| compound | system | functional | remark | result |
|---|---|---|---|---|
| a-GaZnO (Ga:Zn = 1:1) | O atom (bonded to 2 Ga and 1 Zn; 2.94 Å from the defect) at an O vacancy (charge +2; the missing O was bonded to 2 Ga and 1 Zn; nearest metals Zn at 2.5 Å, Ga at 2.9 Å, Ga at 2.9 Å, Zn at 2.9 Å and Ga at 3.1 Å) | r²SCAN | not checked against measurements; a learned potential made the glass; includes a lasting rearrangement of the glass; without the cell's charged background, about 0.2 eV higher per unit of positive charge; with the core hole its sign may differ | O 1s binding energy shift in the initial-state approximation, relative to the O mean in the pristine film 0.19 eV; initial-state O 1s core-level binding energy shift relative to the same atom in the defect-free structure 0.27 eV |
| second saddle point on the path by which water cleaves the Si–O bond of the SiO2 model compound Si(OH)3-OSi(OH)3 in aqueous solution | 6 further explicit waters, in pure water, associative path; at this point: H transfer | ωB97M-V/SMD//B3LYP-D4 | - | Si-O Wiberg bond order (bond to the leaving group) 0.61; IAO atomic charge at the Si centre 1.87 e; net atomic charge of the leaving O from IAO population analysis -1.01 e |